Simulation summary

harmonic transition-state theory on rev-vdW-DF2 gives the reaction CH3C(C)CH* → CH3CCH* + C* on Al/Sc-terminated Al3Sc(111) (remark: this method missed its lab check on barriers) a log10 of the forward rate constant in s⁻¹ (200 °C) of -2.0, a log10 of the forward rate constant in s⁻¹ (300 °C) of 0.6 and a log10 of the forward rate constant in s⁻¹ (400 °C) of 2.4. harmonic transition-state theory on optB88-vdW//rev-vdW-DF2 gives the elementary step TaBr5* + * → TaBr4* + Br* on Al3Ta(110) with Al termination (remark: the same calculation in rev-vdW-DF2 missed its lab check on barriers; the program warned about an electronic state) a log10 of the forward rate constant in s⁻¹ (200 °C) of 10.7, a log10 of the forward rate constant in s⁻¹ (300 °C) of 11.0, a log10 of the forward rate constant in s⁻¹ (400 °C) of 11.2, a log10 of the backward rate constant in s⁻¹ (300 °C, per site at unit coverages) of 0.4 and a log10 of the reaction probability per collision from the gas (300 °C) of 0.0.